First-principles data

crystal & space group & case & functional & remark & result \\
\hline
HfO2 & P42/nmc, #137 & decohesion between adjacent (100) planes, tetragonal structure, cut between atomic planes 1.79 Å apart, mixed Hf–O termination on both sides & DFT-r2SCAN & - & cohesive stress at a rigid separation of 0.15 Å 22.8 GPa; cohesive stress at a rigid separation of 0.3 Å 33.3 GPa; cohesive stress at a rigid separation of 0.45 Å 36.4 GPa; cohesive stress at a rigid separation of 0.6 Å 35.5 GPa; cohesive stress at a rigid separation of 0.8 Å 31.3 GPa; cohesive stress at a rigid separation of 1.05 Å 24.7 GPa \\
Mo & Im-3m, #229 & cleavage along a (100) plane doped with S at Mo sites, 2.52 S atoms/nm² (1 per 4 primitive surface cells), charge-neutral supercell, cleaved between atomic layers 1.58 Å apart & DFT-r2SCAN & r2SCAN probably overstates the clean faces' magnetism & cohesive stress at a rigid separation of 2.2 Å 10.3 GPa \\
ZrSi2 & Cmcm, #63 & decohesion between adjacent (101) planes, C49 structure, axes c < a < b, cut through an atomic plane whose atoms are split between the two faces, Si outermost on one face and Zr and Si on the other & DFT-r2SCAN & this cut was chosen for its relaxed work, and a flat one may break fewer bonds & cohesive stress at a rigid separation of 1.05 Å 18.9 GPa; cohesive stress at a rigid separation of 1.4 Å 13.2 GPa; cohesive stress at a rigid separation of 1.9 Å 7.78 GPa; cohesive stress at a rigid separation of 2.6 Å 3.54 GPa; cohesive stress at a rigid separation of 3.6 Å 1.07 GPa \\
NiSi & Pnma, #62 & decohesion between adjacent (110) planes, MnP structure type (lattice constants b < a < c), non-planar cut whose two sides interpenetrate by 0.40 Å, symmetric Si termination & DFT-r2SCAN & this cut was chosen for its relaxed work, and a flat one may break fewer bonds & cohesive stress at a rigid separation of 0.15 Å 16.2 GPa; cohesive stress at a rigid separation of 0.3 Å 24.5 GPa; cohesive stress at a rigid separation of 0.45 Å 28.0 GPa; cohesive stress at a rigid separation of 0.6 Å 28.8 GPa; cohesive stress at a rigid separation of 0.8 Å 27.7 GPa; cohesive stress at a rigid separation of 1.05 Å 24.3 GPa \\